{"formula": "Ti4ZrSiN2", "sg": "P-6m2", "xc": "r2SCAN", "D(E) averaged from about 0.2 eV below to about 0.2 eV above E_F [states/eV per atom]": 0.633}